{"compound": "tetragonal CaSn2Sb", "space_group": "P4/mmm, No. 123", "method": "r2SCAN", "electronic density of states near the Fermi level (within about 0.2 eV) [states/eV per atom]": 0.488}